zinc-blende gallium monophosphide, magnesium–zinc complex (Mg_Ga–Zn_Ga), charge -1, spin 1/2, about Cs symmetry, nucleus: Mg with 4 P at 2.45 to 2.52 Å, part of the defect, 2.52 Å from the atom with the most spin; hybrid DFT (HSE06) (remark: probably depends on the cell's size; the isotropic part lacks core polarization); isotropic part of the ²⁵Mg hyperfine tensor 2.15 MHz; anisotropic ²⁵Mg hyperfine coupling constant b (A∥ = a + 2b) -1.34 MHz
AuAl2 (Fm-3m), free-standing 0.64 nm thick (110) film, 3 atomic layers; RPBE on rescaled r2SCAN geometries; Fermi-level DOS per atom 0.438 states/(eV atom)
the reaction Si3H8* → SiH3SiH2SiH2* + H* on Si-terminated NiSi2(111) precovered with 1.7 PF3 per nm², 1.15 nm² cell; optB88-vdW//rev-vdW-DF2 (remark: the same calculation in rev-vdW-DF2 missed its lab check on clean surfaces' barriers; an adsorbed state may be short-lived; only an estimate, as no saddle converged); reverse activation barrier from the separately adsorbed products 1.51 eV
bare In0.5Ga0.5As(110), etch step *GaF + HF(g) → *GaF-F + H (on 1 As) (HF splitting its H-F bond; once the site has reacted with 1 HF), 1.46 nm² cell; rev-vdW-DF2//r2SCAN+rVV10 (remark: not checked against measurements; the alloy is an ordered stand-in); pre-reaction adsorption energy (negative = favorable) -0.95 eV; E_rxn (product minus isolated reactants) -0.19 eV